Calculated properties

We ran r2SCAN+rVV10 on the etch step (*Ge)(*GeH)2Ge• + PF5(g) → (*Ge)(*GeH)2GeF + PF4(g) (the dangling bond taking F from PF5) on H-terminated Ge(110) (one H per surface Ge atom) (simulation cell of 1.36 nm²) and found that its difference in outward supercell dipole between the transition state and the starting surface (TS minus surface) is -0.47 e Å, its TS Hirshfeld charge (reacting Ge atom) is 0.12 e, its TS Hirshfeld charge (reacting P atom) is 0.48 e, its TS Hirshfeld charge (reacting F atom) is -0.15 e and its change in perpendicular dipole moment per cell from the starting surface to the end of the step (positive towards the vacuum, any evolved gas removed) is -0.14 e Å.

We ran r²SCAN on a Zn atom (bonded to 4 O; 3.94 Å from the defect) at an O vacancy with one H 3.1 Å away (charge -1; as H on metal; the missing O was bonded to 1 In, 2 Ga and 1 Zn; the metals nearest to the vacant site are Zn at 1.6 Å, In at 2.0 Å, Ga at 2.3 Å, In at 3.2 Å and Ga at 3.4 Å) in amorphous InGaZnO4 with a low mass density of 5.24 g cm⁻³ (remark: such values missed their lab check; a learned potential made the glass; it may ionize in a larger cell; metals trap two of the electrons, and in HSE06 such forms are almost never as stable as charge +1) and found that its zinc-67 quadrupolar coupling C_Q is 22.8 MHz and its ηQ is 0.54.

When an ordered monolayer of the carboxylic acid C11H5F17O2 (R-COOH → RCOO* + H*, R = 1H,1H,2H,2H-perfluorodecyl, H* on a surface anion) on clean rutile GeO2(110) (molecular coverage 2.24 nm⁻², 2 per periodic cell) is calculated with rev-vdW-DF2 (remark: this kind of calculation missed its lab check; sensitive to the slab's thickness; such changes were mostly too negative), the coating-induced vacuum level shift without band bending is -1.80 eV.

When the gas-phase ligand exchange Pt(CH3)2(1,5-cyclooctadiene) + BCl3 → Pt(CH3)(1,5-cyclooctadiene)Cl + BCl2CH3 (cod: 1,5-cyclooctadiene) is calculated with r2SCAN-D4//ωB97X-D3(BJ) (remark: not checked against measurements; a far lower saddle may exist), the enthalpy of activation at 298 K (singlet pathway, from separated reactants) is 22.2 kJ mol⁻¹.

We ran harmonic transition-state theory on r2SCAN+rVV10//rev-vdW-DF2 on the reaction Ir(C2H4)2(Cp)* → Ir(C2H4)2* + (Cp)* on Ir(111) precovered with 5.6 CO per nm² (1.61 nm² cell) (remark: the same calculation in rev-vdW-DF2 missed its lab check on clean surfaces' barriers; DFT didn't follow the whole path; may be too fast, as any rise to the separated fragments isn't counted) and found that its base-10 logarithm of the forward reaction rate constant in s⁻¹ at 200 °C is 5.5, its base-10 logarithm of the forward reaction rate constant in s⁻¹ at 300 °C is 6.5 and its base-10 logarithm of the forward reaction rate constant in s⁻¹ at 400 °C is 7.2.

We ran harmonic transition-state theory on rev-vdW-DF2 on acac(ads) → CH3CCHC(CH3)O(ads) + O(ads) on CoSi2(110) with mixed Co/Si termination (acac: acetylacetonate) (remark: this method missed its lab check on barriers) and found that its base-10 logarithm of the forward reaction rate constant in s⁻¹ at 200 °C is 7.5, its base-10 logarithm of the forward reaction rate constant in s⁻¹ at 300 °C is 8.5, its base-10 logarithm of the forward reaction rate constant in s⁻¹ at 400 °C is 9.2 and its common logarithm of the rate constant of the back reaction in s⁻¹ per site, at 300 °C and unit coverages is -2.9.

When a C atom (bonded to 2 H, C and Al; C-C 1.54 Å, C-Al 2.00 Å) of intact adsorbed AlEt3 on bare monoclinic ZrO2(-111) (coverage 0.75 per nm²) is calculated with PBEsol ΔSCF on r2SCAN+rVV10 geometries (remark: not checked against measurements), the ΔBE(C 1s) vs. C bonded to 2 H, C and Al in AlEt3(g) is -0.95 eV.

We ran PBEsol on r2SCAN+rVV10 geometries on a polar o-phase (Pca21) Hf0.5Zr0.5O2 (111) layer between two grounded Ir (111) contacts (6 cation planes thick, ordered alloy, fcc Ir strained to fit the film, abrupt single-domain model, polarization counted from cubic fluorite, with 1/2 N added for each outermost cation at its top interface, polarized toward the top interface) (remark: not checked against measurements) and found that its Δ(E_CBM − EF) at the top interface relative to the stoichiometric termination is 0.02 eV.

When Hf diffusion via vacancies in osmium in P6_3/mmc, #194 (occupying the Os lattice site, associated with a missing Os atom) is calculated with PBEsol on r2SCAN geometries (remark: not checked against measurements), the in-plane migration barrier, (001) plane is 3.20 eV, the upper bound on the migration barrier for three-dimensional diffusion is 3.33 eV, the highest saddle-point energy for solute jumps, relative to the most stable solute–vacancy pair is 1.60 eV and the impurity–vacancy binding energy (positive if attractive) is 0.40 eV.

We ran r2SCAN+rVV10 on the reaction W-O + HCl → W-Cl + H-O of one molecule with one W-O bond in a-WO3 (at one 1.69 Å bond picked as typical, with the attacked W bonded to 5 O, and the leaving O to 1 W, in the product) (remark: a learned potential made the glass; its cells are open ones, with large voids; the attacked bond doesn't fully break) and found that its Bader charge on the attacked W atom is 3.01 e, its QTAIM charge of the leaving O atom is -1.10 e, its net Bader charge on the reacting molecule's Cl is -0.55 e and its Bader charge of the transferred hydrogen is 0.68 e.

When a single hafnium adatom at an A-type step, with its square microfacet, on Pd(111) is calculated with RPBE (remark: the same calculation in r2SCAN+rVV10 missed its lab check on metal adatoms; the adatom is metastable, as it's lower once it enters or rearranges the surface; the slab's magnetism may be an artefact), the adsorption energy at the base of the step, with respect to an isolated atom (negative means binding) is -8.044 eV.

When an interstitial Na atom in sapphire (aluminum oxide) (q = +1) is calculated with r2SCAN + T-matrix (remark: not checked against measurements; the defect's scattering is probably a little low; a charged defect's resonance can depend on the cell's size), the lowest phonon resonance frequency (sharp or broad resonance) in the scattering phase shifts is 7.7 THz.

We ran r2SCAN ΔSCF on the vacancy–H complex (V_O–H_i) in zircon-type ZrSiO4 (charge -3, atom: O with 1 Si at 1.58 Å and 1 Zr at 2.00 Å, 4.3 Å from the defect) (remark: such values missed their lab check) and found that its ΔBE(O 1s) vs. defect-free bulk is -1.45 eV, its initial-state contribution to the O 1s core-level shift relative to the perfect crystal is -1.49 eV and its ΔEB(O 1s) due to final-state effects (vs. the pristine host) is 0.04 eV.

We ran RPBE on r2SCAN geometries on K diffusion via vacancies in trimolybdenum silicide in Pm-3n, #223 (occupying the Mo lattice site, associated with a missing Mo atom) (remark: not checked against measurements; activation energies built on it missed their lab check) and found that its energy barrier for migration parallel to [010] is 4.08 eV, its upper bound on the migration barrier for three-dimensional diffusion is 4.58 eV and its highest saddle-point energy for solute jumps, relative to the most stable solute–vacancy pair is 4.08 eV.

When the reaction Rh(C2H4)2(acac)* → Rh(CH3C(O)CHC(CH2)O)(C2H4)2* + H* on Rh(111) precovered with 11.4 Al per nm² (1.57 nm² cell, acac: acetylacetonate) is calculated with harmonic transition-state theory on RPBE//rev-vdW-DF2 (remark: the surface itself rearranges; it may split as it lands; the layer has a lower arrangement that the search missed; the barrier may be far too high, as the path may not begin at the reactant's lowest pose; the search may have missed a lower arrangement of the layer; may be too fast, as any rise to the separated fragments isn't counted), the base-10 logarithm of the forward reaction rate constant in s⁻¹ at 200 °C is -4.4, the base-10 logarithm of the forward reaction rate constant in s⁻¹ at 300 °C is -1.2 and the base-10 logarithm of the forward reaction rate constant in s⁻¹ at 400 °C is 1.1.

We ran HSE06 on an Ag dopant on a Ga site in ordered Ga0.75Al0.25P in P-43m, #215 (alloy with an ordered atomic arrangement) and found that its distance between Ag and its nearest neighbor P in the +1 charge state is 2.48 Å, its magnitude of the Ag displacement from its lattice site for defect charge +1 is 0.01 Å, its distance between Ag and its nearest neighbor P in the -2 charge state is 2.44 Å and its magnitude of the Ag displacement from its lattice site for defect charge -2 is 0.01 Å.

When interstitial Ta in zinc-blende GaAs in F-43m (charge +2, spin 3/2, about Td symmetry, nucleus: As with 4 Ga at 2.48 to 2.54 Å and 1 Ta at 2.84 Å, 2.84 Å from the atom with the most spin, mean of 6 alike) is calculated with PBEsol on HSE06 geometries (remark: the isotropic part lacks core polarization; in a test radical the isotropic part was over 25% off the all-electron value), the A_iso(⁷⁵As) is -2.19 MHz and the ⁷⁵As anisotropic hyperfine constant b (A∥ = a + 2b) is 11.7 MHz.

We ran PBEsol on Co on the Ni site at the coincidence interface between NiAl(110) and Ta-terminated TaN(0001) in the WC structure (one solute per 1.51 nm² of interface, lattice-matched at 13:20 surface cells with a 16.1° twist, mismatch strain of 1.5% and -0.6% taken up by TaN) (remark: not checked against measurements; an idealized interface, with no sites tried inside the TaN) and found that its impurity segregation energy at the most favourable site with respect to a substitutional lattice site in bulk NiAl (negative = exothermic) is 0.01 eV.

When an interstitial Pt atom in indium phosphide (uncharged defects, concentration 1×10^20 cm^-3) is calculated with r2SCAN + T-matrix and Boltzmann transport (remark: this method missed its lab check; rough, as an atom is too loosely held to be harmonic), the lattice thermal conductivity at 300 K with defect scattering from force-constant changes only (defect mass neglected) is 13.5 W/(m·K).

When a germanium vacancy (V_Ge) near the interface of SiO2 with (001)-oriented Si0.5Ge0.5 biaxially strained to match silicon (9.0 Å into Si0.5Ge0.5 from interface 2, local environment 2 Ge + 2 Si) is calculated with HSE06 (remark: one site in one model; a nearby site is lower; a lower state of another sort isn't counted; not converged with the cell's size; this method missed its lab check; includes rebonding), the trap energy ET − Ev in Si0.5Ge0.5 band-edge reference, vertical transition -1 → -2 is 0.72 eV, the ionic relaxation energy in charge state -2 after a vertical transition from charge state -1 is 0.31 eV, the trap energy ET − Ev in Si0.5Ge0.5 band-edge reference, vertical transition -2 → -1 is 0.19 eV, the ionic relaxation energy in charge state -1 after a vertical transition from charge state -2 is 0.22 eV and the configuration-coordinate difference ΔQ between the -1 and -2 charge states is 9.0 amu^½ Å.

We ran HSE06 + one-dimensional multiphonon theory on a Sn dopant on an Y site in C-type yttria (Y site surrounded by 6 O atoms averaging 2.28 Å away, m_tot(q = -1) = 0 μB, m_tot(q = -2) = 1 μB) (remark: one charge is never the lowest (negative U); such values missed their lab check badly, and real capture can be far faster) and found that its direct MPE electron capture cross section at 300 K (initial charge -1) is 1.4e-20 cm², its direct MPE electron capture cross section at 150 K (initial charge -1) is 1.8e-23 cm², its direct MPE electron capture cross section at 450 K (initial charge -1) is 2.1e-19 cm², its electron trapping coefficient at 300 K via direct multiphonon emission, trap charge state -1 prior to capture is 2.3e-13 cm³/s and its local Arrhenius activation energy of the electron-capture cross-section σn at about 300 K, trap charge -1 before capture is 0.20 eV.

When gaseous GaCl(OiPr) (name: chloro(isopropoxo)gallium) is calculated with G0W0@ωB97X-D3(BJ)//ωB97X-D3(BJ) (remark: not checked against measurements), the electron binding energy of occupied level 1, numbered downward from the highest with degenerate levels taken together is 8.6 eV, the electron binding energy of occupied level 2, numbered downward from the highest with degenerate levels taken together is 10.5 eV, the electron binding energy of occupied level 3, numbered downward from the highest with degenerate levels taken together is 10.9 eV, the electron binding energy of occupied level 4, numbered downward from the highest with degenerate levels taken together is 11.5 eV, the electron binding energy of occupied level 5, numbered downward from the highest with degenerate levels taken together is 11.6 eV and the electron binding energy of occupied level 6, numbered downward from the highest with degenerate levels taken together is 11.7 eV.

When an In atom (bonded to 6 O; 3.93 Å from the defect) at an O vacancy holding one H (charge -1; as H on metal; the missing O was bonded to 2 Ga and 1 Zn; nearest metals Ga at 1.5 Å, Ga at 1.5 Å, Zn at 2.1 Å, Zn at 3.5 Å and Zn at 3.6 Å) in amorphous In-Ga-Zn-O (In:Ga:Zn = 1:4:1) is calculated with LAK on r2SCAN geometries (remark: such values missed their lab check, which had only other elements; a learned potential made the glass; metals trap two of the electrons, and in HSE06 such forms are almost never as stable as charge +1; the sign means little, as η is near 1), the ¹¹⁵In NQCC (C_Q) is -190 MHz.

We ran r2SCAN+rVV10//rev-vdW-DF2 on the reaction Ru(PhEt)(chd)* → Ru(chd)* + PhEt* on Ru(0001) precovered with 7.5 O per nm² (1.59 nm² cell, PhEt: ethylbenzene, chd: 1,3-cyclohexadiene) (remark: the same calculation in rev-vdW-DF2 missed its lab check on clean surfaces' barriers; the clean surface's value is doubtful) and found that its coverage-induced shift of the transition-state energy from its clean-surface value, both relative to the gas phase is 0.79 eV.

We ran HSE06 on the Be–Mg complex (Be_C–Mg_C) in cubic diamond (carbon) (lowest-energy structure taken separately for each charge) and found that its charge-state transition level (0/-) referenced to the VBM is 2.31 eV, its pressure coefficient of the energy separation from the VBM up to the (0/-1) level is 2 meV/GPa and its pressure coefficient of the energy separation from the (0/-1) level up to the CBM is 4 meV/GPa.

When the band of the umbrella of CH3 bonded to C (mixed with the antisymmetric deformation of CH3 bonded to C; the lower in wavenumber of 2 such; one mode per cell) at the reacting site before the step Et* + H* → C2H6 (earlier: C2H6 dissociates at a bond to H) on bare Mo(110) surface (in-plane cell area of 1.1 nm²) is calculated with PBEsol (remark: not checked against measurements), the integrated IR absorption intensity per cell, polarised along the surface normal is 5.9 km/mol.

When the first transition state of silicon wet etching by F⁻, modelled as aqueous cleavage of the Si-Si bond of the cluster SiH2(SiH3)-SiH3 (6 further explicit waters, etchant at 1 mol/L, associative path; at this point: Si-F forms) is calculated with B3LYP-D4/C-PCM, the interatomic distance r(Si-Si) for the bond to the departing group is 2.414 Å, the absolute value of the imaginary frequency is 96 1/cm, the forming Si–F bond distance is 2.144 Å and the entering group–reaction centre–leaving group angle is 178 degrees.

When the rupture of the Hf–N linkage of Hf(OH)3-NHHf(OH)3, a molecular model of the oxidised hafnium nitride surface, by the F⁻ anion in aqueous medium (3 extra explicit H2O, [etchant] = 1 M, incoming ligand coordinates to the metal first) is calculated with ωB97M-V/SMD//B3LYP-D4 (remark: this method missed its lab check; the metal has fewer neighbors than in many solids, so may react far more easily than its film; the metal may hold too few waters; ωB97M-V's barriers on metals are below measured ones; forms with a further bridge, which can be much lower, were left out), the Gibbs free energy of activation ΔG‡ at 25 °C for the greatest climb from the reactants or any previously reached minimum is 62.3 kJ mol⁻¹ and the log10 of the Eyring rate constant per bond (s⁻¹) at 25 °C and 1 M etchant is 1.9.

We ran HSE06 ΔSCF on r2SCAN+rVV10 geometries on an N atom (bonded to 2 C and Zr, and to Si of the surface; one of 3 alike) of intact adsorbed ZrCp(NMe2)3 on β-Si3N4 (0001) surface without adsorbates (adsorbed at an areal density of 0.67/nm²) (remark: its lab check passed, but had no case like this; the surface is metastable, as it has a lower form; partly dissociated, with a bond stretched by over 18%) and found that its N 1s BE (vs. E_vac of the adsorbate-free surface, one-point calibration to experiment) is 404.70 eV and its N 1s core-level shift with respect to the substrate line is 2.04 eV.

When the reaction Hf-N + H2 → Hf-H + H-N of one molecule with one Hf-N bond in amorphous Hf2Si2O5N2 (at one 2.05 Å bond picked for a low product, with the attacked Hf bonded to 3 N and 3 O, and the leaving N to 1 Si and 2 Hf at angles of 116° and 130° to the bond) is calculated with r2SCAN+rVV10 (remark: barely checked against measurements; a learned potential made the glass; probably about 0.2 eV too low, to judge by coupled cluster on molecules; the search is unsure in glasses with a metal; the attacked bond doesn't fully break), the transition-state energy relative to the gas-phase molecule and pristine glass is 0.82 eV and the activation energy relative to the molecule's lowest-energy state next to the bond is 0.46 eV.

We ran HSE06 on Sr on Hf's site next to W on Hf's site in HfZrO4 in Pc (an ordered alloy, in its lowest form at each charge) (remark: not checked against measurements) and found that its charge-state transition level (0/-) referenced to the VBM is 3.44 eV, its pressure coefficient of the energy separation from the VBM up to the (0/-1) level is 3 meV/GPa and its pressure coefficient of the energy separation from the (0/-1) level up to the CBM is 8 meV/GPa.

When an O atom (bonded to 3 Ga; to 2 Ga and 1 Zn without the defect; 2.50 Å from the defect) at interstitial H (charge -1; as H on metal; nearest metals Zn at 1.7 Å, Ga at 1.7 Å, Ga at 2.6 Å, Ga at 2.6 Å and Ga at 3.3 Å) in amorphous gallium-zinc oxide (5:1 Ga:Zn) is calculated with LAK on r2SCAN geometries (remark: such values missed their lab check; a learned potential made the glass; usually not the lowest form at this charge; the sign means little, as η is near 1), the NQCC C_Q for ¹⁷O is -3.34 MHz.